Simulation summary

At the LDA level, AsHgLaO [P4/nmm] (remark: doubtful: the gap is so narrow that the bands may be crossed or inverted) shows a calculated E_gap of 0.10 eV.
At the PBEsol level, Sr3AlO [Pm-3m] shows a heat of formation of -1.19 eV atom⁻¹.